Calculated properties

Within DFT-r2SCAN, Ga₂Zn₃Mg₈ (Cmmm) is found to have a reflectivity at 450 nm of 70 %, a reflectivity at 550 nm of 69 %, a reflectivity at 633 nm of 65 % and a reflectivity at 650 nm of 64 %. Within r2SCAN + SOC, C11H18N2O3S2 (P-1) is found to have an energy separation of the spin-split valence bands of 0.00 meV, a valence-band spin-splitting coefficient α of 0.00 eV Å, a conduction-electron spin splitting of 0.00 meV and a spin-splitting coefficient α for conduction electrons of 0.00 eV Å. SnSr₂O₄ (Pbam) was studied in DFT-r2SCAN, where its B/G ratio equals 2.02, its compressional wave velocity equals 5.80 km s⁻¹, its vt equals 3.16 km s⁻¹, its average sound speed v_avg equals 3.53 km s⁻¹, its θ_Debye equals 428 K and its glass limit of κ_lat equals 1.1 W/m·K. Within DFT-r2SCAN, Pd₃CaAs₂ (C2/m) is found to have a calculated band gap of 0.00 eV. Within DFT-r2SCAN, Ir₆NbZr (P4/mmm) is found to have a real part of the relative permittivity at 633 nm of 18 and an ε″(633 nm) of 25. BiLa₂N (P4/nmm) was studied in r2SCAN+rVV10, where its reflectivity at 450 nm equals 37 %, its reflectivity at 550 nm equals 37 %, its reflectivity at 633 nm equals 36 % and its reflectivity at 650 nm equals 36 %. AuTi₃O (Cmcm) was studied in DFT-r2SCAN, where its hyperbolic bandwidth equals 0.00 eV and its average interband ε₂ between 800 and 2500 nm equals 41. Within r2SCAN+U, VTi₂MgO₆ (R3) is found to have a single-crystal elastic constant C15 of 4.0 GPa.